DFT results

the aqueous cleavage of the Si-Si bond of SiHF-Si on an edge of a ten-atom cage cut from silicon and capped with H, as on a (100) face (a cluster model of silicon) by F⁻ with NH4⁺, 3 further explicit waters, etchant at 1 mol/L, its parts already together, associative path by PBE0-D3(BJ)/SMD//B3LYP-D4 (remark: this method missed its lab check; the change with temperature is unreliable; B3LYP-D4 and ωB97M-V disagree, so the saddle may be misplaced) -> per-bond log10 TST rate (rate in s⁻¹) for 1 M preassociated etchant at T = 80 °C 1.7
the aqueous cleavage of the Si-N bond of SiF3-N(SiH3)2 (a cluster model of silicon nitride) by H3PO4, no further explicit waters, etchant at 1 mol/L, associative path by PBE0-D3(BJ)/SMD//B3LYP-D4 (remark: this method missed its lab check; the change with temperature is unreliable; ωB97M-V's Si-N barriers are far below those from measured etch rates) -> log10 of the reaction rate per bond in 1/s from the Eyring equation at 80 °C with 1 M etchant 5.8, log10 of the reaction rate per bond in 1/s from the Eyring equation at 160 °C with 1 M etchant 5.4
the aqueous cleavage of the Si-O bond of Si(OH)2-O in the ring Si(OH)2O(SiH2O) (a cluster model of strained SiO2) by HF2⁻ with NH4⁺, 3 further explicit waters, etchant at 1 mol/L, its parts already together, associative path by PBE0-D3(BJ)/SMD//B3LYP-D4 (remark: this method missed its lab check; the change with temperature is unreliable) -> per-bond log10 TST rate (rate in s⁻¹) for 1 M preassociated etchant at T = 80 °C 7.3
NH2O⁻-mediated aqueous scission of the edge Si-H bond of Si(OH)-H in a 10-atom silicon cage capped with H in (100)-face fashion, 3 additional explicit H₂O, etchant at 1 mol L⁻¹, associative reaction path by LC-ωPBE-D3(BJ)/SMD//B3LYP-D4 (remark: this method missed its lab check; the change with temperature is unreliable) -> log10 of the reaction rate per bond in 1/s from the Eyring equation at 80 °C with 1 M etchant 5.0
Cd–Te bond cleavage in Cd(OH)(H2O)2-TeH (a cluster model of CdTe) by HF in aqueous solution, pathway with the entering group first bound to the metal, at 1 M etchant with 3 more explicit waters by LC-ωPBE-D3(BJ)/SMD//B3LYP-D4 (remark: this method missed its lab check; the change with temperature is unreliable; the metal has fewer neighbors than in many solids, so may react far more easily than its film; the metal may hold too few waters; ωB97M-V's barriers on metals are below measured ones) -> log10 of the reaction rate per bond in 1/s from the Eyring equation at 80 °C with 1 M etchant 2.9
aqueous ScCl2(H2O)-OSc(OH)2(H2O) + HF + H3O⁺ reaction (Sc–O cleavage, Sc2O3 cluster model), pathway with the new ligand coordinating to the metal first, 3 additional explicit waters, preformed etchant complex at 1 mol/L by r2SCAN-D4/SMD//B3LYP-D4 (remark: this method missed its lab check; the change with temperature is unreliable; the metal has fewer neighbors than in many solids, so may react far more easily than its film; the metal may hold too few waters; ωB97M-V's barriers on metals are below measured ones; forms with a further bridge, which can be much lower, were left out) -> per-bond log10 TST rate (rate in s⁻¹) for 1 M preassociated etchant at T = 80 °C 6.7
water-induced Ti–O bond scission in aqueous Ti(OH)2F-OTi(OH)3 (a molecular model of TiO2), +3 explicit H2O, pure H2O, hydrolysis by r2SCAN-D4/SMD//B3LYP-D4 (remark: this method missed its lab check; the change with temperature is unreliable; the metal has fewer neighbors than in many solids, so may react far more easily than its film; the metal may hold too few waters; ωB97M-V's barriers on metals are below measured ones; forms with a further bridge, which can be much lower, were left out) -> log10 of the per-bond transition state theory rate in s⁻¹ at 80 °C in pure H2O 5.9, log10 of the per-bond transition state theory rate in s⁻¹ at 160 °C in pure H2O 6.9
water-induced Sc–O bond scission in aqueous Sc(OH)F(H2O)-OSc(OH)2(H2O) (a molecular model of Sc2O3), +3 explicit H2O, pure H2O, hydrolysis by ωB97M-V/C-PCM//B3LYP-D4 (remark: this method missed its lab check; the change with temperature is unreliable; the metal has fewer neighbors than in many solids, so may react far more easily than its film; the metal may hold too few waters; ωB97M-V's barriers on metals are below measured ones; forms with a further bridge, which can be much lower, were left out) -> log10 of the per-bond transition state theory rate in s⁻¹ at 80 °C in pure H2O 6.5, log10 of the per-bond transition state theory rate in s⁻¹ at 160 °C in pure H2O 7.5